Computed values

r2SCAN on HSE06 geometries predicts that the point defect Ir_Al in sapphire (alumina) (charge +1, spin 1/2, about C3 symmetry, nucleus: Al with 6 O at 1.84 to 1.99 Å, 3.57 Å from the atom with the most spin, mean of 3 alike) (remark: the isotropic part lacks core polarization) has an isotropic hyperfine parameter a for ²⁷Al of 1.80 MHz and a ²⁷Al anisotropic hyperfine constant b (A∥ = a + 2b) of 0.74 MHz.

PBEsol on rescaled r2SCAN geometries predicts that Ar migration by the interstitial mechanism in Ti2N in P42/mnm (remark: not checked against measurements; in at least one functional the barrier is too small to resolve) has a [001] migration barrier ΔE_mig without zero-point vibrational energy (ZPVE) of 0.00 eV and an energy barrier for [001] diffusion with zero-point vibrational energy from r2SCAN of -0.01 eV.

BEEF-vdW on rev-vdW-DF2 geometries gives an ordered monolayer of the amine C18H39N (R-NH2 → RNH2*, R = octadecyl) on Al(111) (clean surface) (1-molecule cell, 3.63 molecules/nm²) (remark: this kind of calculation missed its lab check; such changes were mostly too negative; a thicker slab binds a little more weakly) a work function shift relative to the uncoated surface of -2.41 eV.

r2SCAN+rVV10 predicts that Mg-doped monoclinic HfO₂ (P21/c) with 3.12% of cation sites doped, charge-compensating O vacancies on 1.56% of O sites and uncompensated O vacancies on a further 3.12% (cell and ions relaxed to zero stress, single Hf₃₁MgO₆₁ SQS cell) has a density of 9.957 g cm⁻³ and an effective polar phonon frequency ω_eff of 350 cm^-1.

r2SCAN predicts that bcc Mo Σ3 (112)[1-10] symmetric tilt grain boundary containing Fe solute (1 solute atom per 0.73 nm²) (remark: this method missed its lab check) has an impurity segregation energy from substitutional solution in bulk molybdenum, energetically most favourable site (negative if bound) of -0.13 eV.

r2SCAN with half a core hole predicts that an O atom (neighbours Ga at 1.90 Å (which has 4 O), Zn at 2.03 Å (4 O), In at 2.08 Å (4 O), In at 2.41 Å (5 O); 2.58 Å from the defect) at an O vacancy (charge +2; the missing O was bonded to 4 In; nearest metals In at 2.0 Å, In at 2.3 Å, In at 2.3 Å, In at 2.4 Å and Ga at 3.8 Å) in amorphous InGaZnO_x (In/Ga/Zn molar ratio 2/3/1) (1 eV broadening, energies calibrated against the measured ZnO peak) (remark: not checked against measurements; a learned potential made the glass; includes a lasting rearrangement of the glass) has an absolute height of the 1st of 2 peaks in the oxygen K-edge absorption spectrum of 0.92 Mb and an oxygen K-edge photoabsorption cross section at peak 2 of 2 of 1.29 Mb.

r2SCAN predicts that the point defect Tiᵢ in Ni₂Si (dinickel silicide) in Pnma (remark: not checked against measurements; it pushes an atom of Ni off its site) has a solution energy of Ti relative to bulk Ti of 2.88 eV.

r2SCAN+rVV10 gives MoS₂ (molybdenum disulfide) in P6₃/mmc (2H, tensile loading ∥ [0001], uniaxial stress state) a Mo-S bond length (most elongated bond of this type) under a tensile strain of 0% of 2.404 Å, a Mo-S bond length (most elongated bond of this type) under a tensile strain of 1% of 2.404 Å, a Mo-S bond length (most elongated bond of this type) under a tensile strain of 2.5% of 2.404 Å, a Mo-S bond length (most elongated bond of this type) under a tensile strain of 5% of 2.405 Å, a Mo-S bond length (most elongated bond of this type) under a tensile strain of 7.5% of 2.405 Å and a Mo-S bond length (most elongated bond of this type) under a tensile strain of 8.8% of 2.405 Å.